[r²SCAN] RhNi2Co3 in Fddd: states at the Fermi level per eV per atom of its element (Co 3d) = 0.77, states at the Fermi level per eV per atom of its element (Ni 3d) = 0.73, states at the Fermi level per eV per atom of its element (Rh 4d) = 0.54
[r²SCAN] Ti5Se8 in C2/m: shear modulus = 42.7 GPa, Young's modulus = 104 GPa, Poisson ratio = 0.21, density = 5.31 g/cm³, hydrostatic bulk modulus = 59.8 GPa, universal anisotropy index = 0.15